a-InGaZnO$_{4}$ terminated by OH at an areal density of 6.9 nm⁻², band of the O-H stretch of weakly hydrogen-bonded OH bonded to Ga and W (one mode per cell) at the reacting site before the step O-H* + O-WF5* → (O)2WF4* + HF (earlier: WF6 binds at O-H and loses F as HF), A$_{cell}$ = 1.2 nm² by PBEsol (remark: such values missed their lab check in r2SCAN+rVV10; one small patch, and a learned potential made the glass) -> harmonic normal-mode frequency 3515 cm^-1
α-cristobalite SiO2(101) with 4.9 single silanols per nm², etch step (*O)SiF3 + H2O(g) + H2O(g) → *OH + H2O(g) + SiF3(OH)(g) (H2O breaking the last Si-O back bond, with a second H2O as the proton's relay; once the site has reacted with 2 HF), 1.63 nm² cell by RPBE//r2SCAN+rVV10 (remark: r2SCAN+rVV10 missed its lab check on barriers; a higher saddle may lie on the way; the saddle covers only a later part of the step) -> activation barrier relative to the adsorbed reactants 1.24 eV, E(TS) − E(separated reactants) 0.85 eV, overall activation energy (maximum energy rise from any state to any later state, desorption included) 1.24 eV
bulk LaCl$_{3}$ crystal (P63/m), etch reaction LaCl3(s) + 2 CH3SH(g) → LaCl(SCH3)2(g) + 2 HCl(g) by HSE06-D3(BJ)//r2SCAN+rVV10 (remark: only r2SCAN+rVV10 has a lab check's verdict) -> overall reaction energy, normalized per atom removed 5.31 eV
ordered InAs$_{0.25}$P$_{0.75}$ (No. 215), gold interstitial defect (Au$_{i}$), ordered alloy, under the most favorable growth conditions for the defect, Δμ_Au = -0.04 eV relative to the elemental phase by r2SCAN+rVV10 with HSE06 band edges + a hydrogenic model with r2SCAN's band mass (remark: a lower state may be missing; not checked against measurements) -> formation energy (charge 0, Fermi level at VBM) 2.23 eV
initially bare TiN(100) with 8.4 O_N substitutions per nm², recoil ejection of TiO from the surface, TiO (bridging ligands included) kicked normal to and out of the surface, 2 Ti-N, 2 Ti-O and 4 O-Ti bonds to the surface, Ti lying 0.36 Å below the top atom, 0.71 nm² lateral cell, 0 K by PBEsol on r2SCAN geometries (remark: not checked against measurements) -> ΔE for removal of neutral TiO to infinity (all atoms frozen) 11.63 eV
In-Zn-O in the amorphous phase (In:Zn at. ratio 1:1), O atom (bonded to 3 In and 1 Zn at 1.90 to 2.28 Å), sample 5, generated by quenching, no defect introduced by HSE06 on r2SCAN geometries (remark: such values missed their lab check; a learned potential made the glass) -> electric quadrupole coupling constant C_Q of the O-17 nucleus -2.19 MHz
dissociation of adsorbed SiH$_{2}$Cl$_{2}$ into adsorbed SiH$_{2}$Cl and Cl on the I-covered, Si-terminated TaSi$_{2}$(10-12) surface (6.5 I nm⁻²), lateral cell area: 1.53 nm² by rev-vdW-DF2 (remark: this method missed its lab check on clean surfaces' barriers; the layer rearranges into a higher form than its reference, and a lower one may exist; the search may have missed a lower arrangement of the layer) -> transition-state energy relative to the gas-phase reactant 1.61 eV
AlN(10-10) fully covered with Al–NH$_{2}$ and N–H groups (one adsorbate per top-layer Al or N), band of the rock of CH3 bonded to N (mixed with the antisymmetric N-C stretch of CH3 bonded to N; the 3rd highest in wavenumber of 3 such; 6 modes per cell) at the reacting site after the step N-H* + Hf(NMe2)4 → N-Hf(NMe2)3* + HNMe2, A$_{cell}$ = 0.9 nm² by r2SCAN+rVV10 (remark: noisy force constants; the product may have lower forms) -> harmonic wavenumber of the lowest mode in the band 1070 cm^-1, max. harmonic freq. in the band 1107 cm^-1